Relaxed structures from a DFT study of interstitial Zn at the Al core of the 30° Shockley partial in AlP (F-43m)

They can include metastable forms and reference structures, such as a clean host or a free molecule. Learned potentials proposed many of the starting structures, and made any amorphous part.

The defect in the dipole's cell (Al288P288Zn, charge +1, net moment 1 μB), relaxed in r2SCAN:
577
Lattice="20.7067 -18.9869 0.9243 19.6401 18.9869 -0.847 0 0 15.4947" pbc="T T T"
P 12.066 9.084 -0.365
Al 27.74 9.872 -0.305
P 16.599 5.923 -0.2
P 23.32 5.914 -0.171
Al 18.841 6.704 -0.169
Al 25.547 6.702 -0.225
P 18.816 9.073 -0.183
P 25.519 9.069 -0.229
Al 14.319 9.864 -0.249
Al 21.053 9.859 -0.178
P 14.346 12.243 -0.226
Al 16.598 13.024 -0.151
Al 23.287 13.017 -0.174
Al 23.385 3.546 -0.114
Al 16.666 3.556 -0.135
P 21.056 12.23 -0.144
P 16.663 15.398 -0.063
P 23.309 15.389 -0.1
Al 14.693 0.403 0.038
Al 21.277 0.385 0.027
Al 18.915 16.204 -0.043
P 12.531 -0.444 0.127
Al 25.943 -2.768 0.219
Al 12.556 -2.819 0.273
P 28.295 -6.704 0.369
Al 10.36 -6.079 0.449
P 30.557 -3.472 0.365
Al 30.54 -5.876 0.457
P 10.396 -3.753 0.454
P 8.101 -6.76 0.571
Al 5.883 -2.793 0.683
Al 32.828 -2.745 0.783
P 5.934 -0.41 0.815
Al 3.777 0.429 0.921
P 39.814 -0.407 1.025
Al 37.6 0.399 1.089
P 33.004 -0.369 1.176
P 4.088 2.784 1.16
Al 6.364 3.553 1.224
P 6.42 5.926 1.325
Al 33.33 3.624 1.421
P 33.352 5.981 1.454
Al 8.681 6.687 1.499
P 9.254 -0.593 1.613
P 11.029 2.715 1.607
P 31.095 2.923 1.583
P 13.214 5.919 1.647
Al 28.878 6.766 1.601
P 28.869 9.122 1.616
Al 10.942 9.897 1.551
Al 13.269 3.547 1.72
P 26.673 5.925 1.705
Al 15.463 6.706 1.724
P 15.449 9.079 1.699
Al 24.402 9.856 1.716
P 24.397 12.225 1.747
P 17.795 2.76 1.824
P 24.511 2.756 1.826
Al 20.03 3.546 1.835
Al 26.727 3.554 1.763
P 19.965 5.915 1.775
Al 22.198 6.701 1.765
P 22.171 9.071 1.755
Al 17.695 9.862 1.752
P 17.711 12.235 1.787
Al 19.951 13.026 1.803
P 29.009 -0.421 1.863
Al 24.64 0.388 1.939
P 20.004 15.4 1.886
Al 22.241 16.204 1.864
P 15.72 -0.399 2.028
P 22.421 -0.409 1.967
Al 11.359 0.386 1.981
Al 17.941 0.395 1.981
P 18.093 -16.215 2.127
Al 20.33 -15.415 2.089
P 20.327 -3.561 2.103
Al 15.851 -2.768 2.133
Al 22.56 -2.775 2.107
P 20.392 -13.043 2.166
Al 22.634 -12.254 2.174
Al 15.943 -12.233 2.224
P 15.942 -9.868 2.249
P 22.656 -9.881 2.201
Al 18.175 -9.084 2.204
Al 24.901 -9.097 2.244
P 18.152 -6.715 2.188
P 24.893 -6.722 2.216
Al 20.386 -5.93 2.171
P 13.634 -3.571 2.231
P 27.095 -3.558 2.192
Al 29.335 -2.745 2.24
Al 13.676 -5.942 2.269
Al 27.137 -5.932 2.284
Al 9.226 -2.898 2.304
Al 31.056 0.648 2.286
P 29.409 -9.909 2.38
Al 11.469 -9.107 2.378
P 11.455 -6.746 2.41
P 31.669 -6.696 2.424
Al 6.982 -5.978 2.518
Al 33.928 -5.937 2.624
P 6.999 -3.614 2.569
Al 7.244 0.397 2.624
P 33.982 -3.555 2.708
Al 36.257 -2.784 2.802
P 2.752 -0.406 2.869
Al 0.543 0.404 2.924
P 36.468 -0.414 2.998
Al 34.264 0.387 3.121
P 7.544 2.718 3.145
P 34.397 2.768 3.323
Al 32.24 6.75 3.413
Al 9.825 3.463 3.48
P 9.819 5.858 3.463
P 29.992 6.034 3.53
P 12.066 9.081 3.51
Al 30.018 3.691 3.564
Al 12.064 6.692 3.562
Al 25.551 6.713 3.645
P 25.526 9.081 3.643
Al 14.317 9.869 3.625
Al 27.749 9.887 3.566
P 14.338 12.249 3.648
P 14.405 2.754 3.696
P 27.851 2.758 3.691
Al 16.655 3.544 3.743
P 16.594 5.914 3.674
P 23.325 5.918 3.7
Al 18.837 6.7 3.706
P 18.817 9.072 3.691
Al 21.056 9.862 3.696
P 21.068 12.236 3.729
Al 16.59 13.027 3.724
Al 23.302 13.029 3.7
Al 27.95 0.373 3.835
P 21.162 2.755 3.779
Al 23.385 3.549 3.755
P 16.646 15.401 3.815
P 23.359 15.407 3.772
Al 18.896 16.202 3.833
P 19.084 -0.405 3.91
P 25.735 -0.41 3.904
Al 14.537 0.394 3.932
Al 21.3 0.388 3.892
P 21.434 -16.21 4.02
Al 23.682 -15.412 4.029
Al 19.203 -2.772 4.032
P 12.278 -0.408 4.047
Al 16.986 -15.416 4.079
P 17.041 -13.042 4.147
P 23.752 -13.041 4.114
Al 19.276 -12.25 4.11
P 19.29 -9.877 4.139
Al 21.529 -9.091 4.135
P 21.512 -6.719 4.116
Al 17.034 -5.932 4.127
Al 23.753 -5.937 4.14
P 16.979 -3.564 4.065
P 23.697 -3.566 4.065
Al 25.935 -2.771 4.099
Al 26.003 -12.256 4.177
P 26.035 -9.878 4.193
Al 14.829 -9.089 4.198
P 14.807 -6.724 4.189
P 28.298 -6.7 4.243
P 30.574 -3.463 4.235
Al 12.492 -2.774 4.152
P 12.603 -9.883 4.284
Al 28.286 -9.09 4.294
Al 10.307 -5.917 4.33
Al 30.544 -5.869 4.331
P 10.258 -3.51 4.342
P 8.095 -6.735 4.444
Al 5.959 -2.791 4.551
P 6.228 -0.414 4.642
Al 32.866 -2.758 4.655
Al 3.963 0.396 4.768
P 39.753 -0.408 4.907
Al 31.121 0.647 4.869
Al 37.543 0.4 4.975
P 4.12 2.765 5.025
P 33.193 -0.428 5.069
Al 6.383 3.542 5.081
P 6.429 5.918 5.187
Al 33.344 3.633 5.288
P 33.361 5.989 5.333
Al 8.685 6.686 5.366
Al 10.942 9.897 5.424
P 10.984 2.685 5.507
P 31.132 2.915 5.469
P 13.203 5.9 5.524
Al 28.873 6.775 5.481
P 28.867 9.128 5.49
Al 13.245 3.523 5.604
Al 26.715 3.56 5.614
P 19.967 5.914 5.648
P 26.668 5.931 5.575
Al 15.455 6.696 5.597
Al 22.2 6.7 5.637
P 15.445 9.072 5.57
P 22.17 9.069 5.628
Al 17.692 9.859 5.624
Al 24.401 9.852 5.59
P 24.393 12.22 5.625
P 17.801 2.76 5.694
P 24.5 2.757 5.696
Al 20.035 3.546 5.707
P 17.711 12.233 5.655
Al 19.952 13.026 5.672
P 20.009 15.4 5.749
Al 22.245 16.209 5.722
P 15.738 -0.405 5.838
P 29.166 -0.365 5.768
Al 17.953 0.394 5.822
Al 24.611 0.389 5.821
P 22.399 -0.411 5.851
P 18.082 -16.214 6.002
Al 20.32 -15.413 5.964
P 20.389 -13.041 6.04
Al 22.63 -12.246 6.049
Al 20.385 -5.931 6.048
P 20.323 -3.562 5.983
Al 15.852 -2.773 5.989
Al 22.556 -2.777 5.984
Al 15.948 -12.228 6.1
P 15.945 -9.863 6.129
P 22.656 -9.874 6.075
Al 18.177 -9.082 6.081
Al 24.902 -9.09 6.119
P 18.151 -6.713 6.068
P 24.9 -6.714 6.089
Al 13.68 -5.948 6.126
P 13.636 -3.579 6.062
P 27.117 -3.541 6.063
Al 29.361 -2.712 6.108
Al 11.236 0.375 6.066
Al 11.469 -9.11 6.219
P 11.457 -6.751 6.214
Al 27.145 -5.919 6.157
P 29.41 -9.911 6.251
P 31.667 -6.697 6.298
Al 6.978 -5.989 6.405
Al 9.197 -2.893 6.406
Al 33.927 -5.941 6.508
P 6.976 -3.629 6.483
P 33.976 -3.565 6.604
Al 36.245 -2.779 6.687
P 2.775 -0.399 6.671
Al 7.119 0.419 6.714
Al 0.558 0.404 6.751
P 36.439 -0.408 6.91
Al 34.23 0.419 7.028
P 7.505 2.754 7.042
P 9.207 -0.583 7.084
P 34.402 2.788 7.203
P 9.811 5.871 7.339
Al 32.234 6.764 7.285
Al 9.802 3.482 7.368
Al 29.996 3.655 7.396
P 29.996 6.01 7.395
Al 12.06 6.695 7.436
P 12.066 9.082 7.383
Al 27.741 9.873 7.442
P 16.599 5.923 7.547
Al 25.547 6.703 7.521
P 25.519 9.07 7.518
Al 14.32 9.863 7.498
P 14.347 12.24 7.521
Al 27.964 0.422 7.645
P 14.429 2.758 7.566
P 27.82 2.785 7.553
Al 23.384 3.546 7.631
Al 16.667 3.556 7.613
P 23.32 5.914 7.576
Al 18.841 6.704 7.578
P 18.816 9.073 7.564
Al 21.053 9.859 7.569
P 21.056 12.23 7.603
Al 16.598 13.025 7.595
Al 23.287 13.017 7.574
P 23.309 15.388 7.648
P 21.158 2.753 7.657
P 16.663 15.399 7.682
Al 18.914 16.205 7.704
P 19.05 -0.401 7.791
P 25.757 -0.4 7.752
Al 14.694 0.403 7.785
Al 21.276 0.385 7.774
P 21.44 -16.211 7.885
Al 23.689 -15.415 7.889
P 16.961 -3.557 7.941
P 23.705 -3.562 7.936
Al 19.189 -2.769 7.907
P 12.532 -0.444 7.874
Al 16.99 -15.412 7.959
P 17.045 -13.039 8.023
P 23.754 -13.043 7.979
Al 26.007 -12.267 8.044
Al 19.279 -12.248 7.986
P 19.294 -9.876 8.013
Al 21.532 -9.089 8.01
P 21.517 -6.718 7.989
Al 17.023 -5.927 8.002
Al 23.757 -5.933 8.012
Al 12.556 -2.819 8.02
Al 25.943 -2.764 7.964
P 26.035 -9.886 8.064
Al 14.818 -9.082 8.073
P 14.791 -6.714 8.067
P 28.295 -6.706 8.117
P 30.562 -3.476 8.11
P 12.584 -9.857 8.158
Al 28.285 -9.096 8.167
Al 10.36 -6.078 8.196
Al 30.54 -5.875 8.205
P 10.397 -3.753 8.201
P 8.101 -6.76 8.319
Al 5.883 -2.794 8.43
Al 32.834 -2.736 8.532
P 5.934 -0.411 8.563
Al 3.777 0.429 8.669
P 39.813 -0.407 8.772
Al 37.596 0.396 8.833
P 33.022 -0.376 8.909
P 4.088 2.784 8.908
Al 6.364 3.553 8.972
P 6.42 5.925 9.072
Al 33.323 3.623 9.159
P 33.354 5.982 9.201
Al 8.681 6.686 9.246
P 31.09 2.933 9.313
Al 28.879 6.767 9.347
Al 10.942 9.895 9.299
P 9.254 -0.593 9.36
P 11.029 2.715 9.355
P 13.214 5.919 9.394
P 15.449 9.078 9.447
P 28.869 9.123 9.364
Al 13.269 3.547 9.468
Al 26.722 3.56 9.504
P 19.965 5.915 9.523
P 26.671 5.93 9.453
Al 15.463 6.705 9.471
Al 22.199 6.701 9.513
P 22.171 9.071 9.502
Al 17.695 9.862 9.499
Al 24.402 9.856 9.464
P 17.711 12.235 9.533
P 24.397 12.225 9.495
P 29.005 -0.421 9.595
P 17.795 2.76 9.571
P 24.507 2.758 9.574
Al 20.031 3.546 9.582
Al 19.951 13.026 9.55
P 20.004 15.399 9.633
Al 22.241 16.204 9.611
P 22.418 -0.409 9.715
Al 11.359 0.386 9.729
Al 17.941 0.395 9.728
Al 24.636 0.39 9.683
Al 20.329 -15.415 9.837
P 15.72 -0.399 9.775
Al 31.07 0.645 9.809
P 18.095 -16.216 9.875
P 20.393 -13.043 9.914
Al 22.634 -12.254 9.922
P 22.656 -9.881 9.949
P 18.152 -6.715 9.935
Al 20.386 -5.93 9.918
P 20.326 -3.56 9.85
P 27.095 -3.559 9.938
Al 15.851 -2.768 9.88
Al 22.56 -2.775 9.853
Al 15.943 -12.232 9.971
P 15.943 -9.867 9.997
Al 18.176 -9.084 9.952
Al 24.9 -9.097 9.991
P 24.892 -6.723 9.963
Al 13.676 -5.942 10.017
Al 27.136 -5.932 10.03
P 13.634 -3.571 9.979
Al 29.333 -2.742 9.976
P 29.409 -9.91 10.128
Al 11.469 -9.106 10.125
Al 9.226 -2.898 10.052
P 11.455 -6.745 10.157
P 31.669 -6.699 10.171
Al 6.982 -5.978 10.266
P 6.999 -3.613 10.317
Al 33.93 -5.943 10.372
Al 7.244 0.397 10.372
P 33.986 -3.566 10.454
Al 36.257 -2.786 10.549
P 2.751 -0.406 10.616
P 36.469 -0.416 10.746
Al 0.542 0.404 10.67
Al 34.256 0.367 10.837
P 7.544 2.718 10.893
P 34.393 2.756 11.062
Al 9.825 3.462 11.228
P 9.819 5.857 11.21
Al 32.241 6.749 11.158
Al 30.016 3.69 11.274
P 29.993 6.034 11.278
Al 12.064 6.691 11.31
P 12.066 9.08 11.258
Al 27.749 9.888 11.313
P 14.405 2.754 11.443
P 27.848 2.766 11.434
P 16.594 5.914 11.422
P 23.324 5.919 11.448
Al 25.55 6.714 11.393
P 18.817 9.072 11.438
P 25.525 9.082 11.391
Al 14.317 9.866 11.373
Al 21.056 9.862 11.443
P 14.339 12.245 11.397
Al 23.302 13.029 11.447
Al 27.942 0.386 11.544
P 21.162 2.756 11.528
Al 16.655 3.544 11.491
Al 23.384 3.55 11.503
Al 18.837 6.7 11.453
P 21.068 12.236 11.476
Al 16.591 13.024 11.471
P 23.359 15.407 11.519
Al 21.299 0.389 11.641
P 16.647 15.398 11.561
Al 18.896 16.201 11.58
P 19.084 -0.405 11.658
P 25.735 -0.407 11.651
Al 14.537 0.394 11.679
P 21.434 -16.21 11.768
Al 16.979 -15.421 11.823
Al 23.682 -15.413 11.777
P 16.979 -3.564 11.812
P 23.698 -3.565 11.812
Al 19.203 -2.772 11.779
Al 25.936 -2.769 11.843
P 12.278 -0.408 11.795
P 17.04 -13.045 11.894
P 23.752 -13.041 11.862
Al 19.275 -12.251 11.857
Al 26.002 -12.256 11.924
P 19.29 -9.878 11.886
P 26.035 -9.878 11.94
Al 14.828 -9.09 11.945
Al 21.529 -9.091 11.882
P 14.807 -6.725 11.937
P 21.512 -6.719 11.863
Al 17.033 -5.932 11.875
Al 23.754 -5.936 11.886
Al 12.492 -2.774 11.899
P 12.603 -9.884 12.031
Al 28.286 -9.09 12.041
P 28.298 -6.7 11.99
P 30.575 -3.464 11.975
Al 10.307 -5.917 12.078
Al 30.545 -5.871 12.075
P 10.258 -3.51 12.09
P 8.095 -6.734 12.192
Al 5.959 -2.791 12.298
Al 32.867 -2.763 12.394
P 6.228 -0.414 12.389
Al 31.133 0.64 12.392
Al 3.963 0.396 12.515
P 39.753 -0.409 12.655
Al 37.543 0.399 12.717
P 33.19 -0.427 12.813
P 4.121 2.765 12.773
Al 6.384 3.542 12.829
P 6.429 5.918 12.934
Al 33.347 3.621 13.023
P 33.357 5.978 13.079
Al 8.685 6.686 13.113
P 31.126 2.894 13.199
Al 28.873 6.774 13.225
P 28.867 9.127 13.238
Al 10.942 9.898 13.171
P 10.984 2.685 13.255
P 13.203 5.9 13.272
P 26.668 5.93 13.324
Al 15.455 6.696 13.345
P 15.445 9.072 13.319
Al 24.401 9.852 13.338
P 17.801 2.759 13.442
P 24.502 2.758 13.445
Al 13.245 3.522 13.352
Al 26.716 3.56 13.361
P 19.967 5.914 13.395
Al 22.2 6.7 13.385
P 22.17 9.069 13.376
Al 17.692 9.858 13.372
P 17.712 12.232 13.403
P 24.392 12.22 13.373
Al 19.953 13.026 13.42
P 29.183 -0.366 13.489
Al 20.035 3.546 13.455
P 20.009 15.4 13.497
Al 22.246 16.209 13.469
P 15.738 -0.405 13.586
P 22.401 -0.411 13.599
Al 17.953 0.394 13.57
Al 24.611 0.39 13.568
P 18.078 -16.215 13.748
Al 20.317 -15.413 13.711
P 20.323 -3.562 13.731
Al 15.852 -2.773 13.736
Al 22.556 -2.777 13.73
P 20.388 -13.042 13.787
Al 15.946 -12.233 13.845
Al 22.629 -12.246 13.796
P 22.656 -9.874 13.822
Al 18.176 -9.084 13.828
P 18.15 -6.715 13.815
P 24.901 -6.712 13.836
Al 20.385 -5.931 13.795
P 13.636 -3.58 13.81
P 27.118 -3.536 13.809
Al 29.365 -2.724 13.849
Al 11.236 0.375 13.814
P 15.943 -9.867 13.876
Al 24.903 -9.089 13.866
Al 13.68 -5.948 13.873
Al 27.147 -5.918 13.903
P 29.41 -9.91 13.999
Al 11.469 -9.111 13.965
P 11.457 -6.752 13.961
P 31.667 -6.696 14.045
Al 6.977 -5.989 14.152
P 6.976 -3.629 14.231
Al 9.197 -2.892 14.153
Al 33.927 -5.941 14.255
P 33.975 -3.562 14.35
Al 36.249 -2.787 14.434
P 2.775 -0.399 14.419
Al 0.558 0.404 14.498
Al 7.119 0.419 14.461
P 36.449 -0.416 14.66
P 9.206 -0.583 14.832
Al 34.25 0.411 14.769
P 7.505 2.754 14.789
P 34.393 2.78 14.951
Al 32.239 6.765 15.03
Zn 31.084 0.77 15.098
Al 9.802 3.482 15.116
P 9.811 5.871 15.086
P 30.001 6.012 15.141
Al 29.995 3.663 15.15
Al 12.06 6.696 15.183
P 14.429 2.758 15.313
P 27.827 2.777 15.3
Al 27.966 0.415 15.398
P 21.159 2.753 15.404
P 19.051 -0.401 15.539
P 25.76 -0.405 15.498
P 21.439 -16.211 15.631
Al 23.689 -15.414 15.636
Al 16.987 -15.415 15.705
P 23.754 -13.043 15.726
Al 19.277 -12.25 15.733
P 21.516 -6.718 15.737
Al 17.023 -5.927 15.75
P 16.961 -3.557 15.688
P 23.705 -3.562 15.683
Al 19.189 -2.769 15.654
P 17.042 -13.042 15.77
Al 26.007 -12.266 15.791
P 19.293 -9.878 15.76
P 26.035 -9.886 15.812
Al 14.819 -9.083 15.82
Al 21.531 -9.09 15.757
P 14.791 -6.714 15.814
Al 23.757 -5.934 15.76
P 12.584 -9.858 15.905
Al 28.285 -9.095 15.914
